Within MACE-MPA-0+D3(BJ) (machine-learned potential), Ga3Te2Se [Cm] is found to have an E$_f$ of -0.4 eV/atom.

Within revPBE, Ru2RhCoAl4 [P4/mmm] (remark: doubtful: it includes the strain energy of another functional's geometry) is found to have an E$_f$ of -0.7 eV/atom.

Within PBE+SOC, Sb$_2$STe$_2$ [P2$_1$/m] (remark: doubtful: it includes the strain energy of another functional's geometry) is found to have an E$_f$ of -0.1 eV/atom.

Ca3La3Cd2 [R-3m] was studied in GGA-PBEsol, where its E$_f$ equals -0.1 eV/atom.

Within GGA-PBEsol, K2Zn2O3 [P21/c] is found to have an E$_f$ of -1.4 eV/atom.

Within r2SCAN+rVV10, a sheet of SnBiSbSe4 [R3m] (1 layer) (remark: doubtful: it includes the strain energy of another functional's geometry) is found to have an E$_f$ of -0.3 eV/atom.

Within r²SCAN, NiCoPt$_6$Si$_8$ [Cm] (remark: doubtful: it includes the strain energy of another functional's geometry) is found to have an E$_f$ of -0.6 eV/atom.

Mg$_3$Al$_3$In$_2$ScO$_{12}$ [Cm] was studied in SevenNet-0 (machine-learned potential), where its E$_f$ equals -2.7 eV/atom.

Within r²SCAN, Sn2CGe [P63mc] (remark: doubtful: it includes the strain energy of another functional's geometry) is found to have an E$_f$ of 0.7 eV/atom.

zinc-blende SnC [F-43m] was studied in GGA-PBE, where its E$_f$ equals 0.8 eV/atom.

ZrIrNi2Si4 [Pm] was studied in SCAN (remark: doubtful: it includes the strain energy of another functional's geometry), where its E$_f$ equals -0.6 eV/atom.

Mn2NiAuSb2 [R3m] was studied in PET-OMat-S (machine-learned potential), where its E$_f$ equals -0.1 eV/atom.

Within WC, BaFe2PAs [I4mm] (remark: doubtful: it includes the strain energy of another functional's geometry) is found to have an E$_f$ of -0.7 eV/atom.

Within r²SCAN, Sn$_2$Hf$_2$CaSr$_3$O$_{12}$ [P-4] (remark: doubtful: it includes the strain energy of another functional's geometry) is found to have an E$_f$ of -3.1 eV/atom.

Within MACE-MPA-0 (machine-learned potential), Sn$_2$Cd$_3$ZnO$_8$ [Pm] is found to have an E$_f$ of -1.5 eV/atom.

Within PET-OMat-S (machine-learned potential), ZrCs$_2$Cl$_6$ [Fm-3m] is found to have an E$_f$ of -2.2 eV/atom. Experimentally, it has a formation enthalpy of -1992 kJ/mol, or -2.294 eV/atom (298 K).